Calculated properties

Q: What does PBE0-D3(BJ)/SMD//B3LYP-D4 give for the oxidative attack of aqueous H2O2, accompanied by the F⁻ ion, on the Ge–Si bond of the SiGe model cluster GeH(OH)2-SiH3 (3 more explicit waters, c(etchant) = 1 mol/L, etchant preassembled, oxidation in multiple steps) (remark: this method missed its lab check)?
A: The Gibbs energy of the fifth transition state relative to the separated reactants (Ge-O forms, O-O breaks and 2 H transfers, 25 °C) is 60.3 kJ/mol and the Gibbs energy of the product complex relative to the separated reactants (25 °C) is -437.4 kJ/mol.